compound; symmetry; system; method; calculated widest gap near the Fermi level [eV]; calculated gap between filled and empty levels [eV]
CaCu2S2; P-3m1; O at the S position, substituted fraction x = 1/18; HISS+SOC; 2.919; 2.919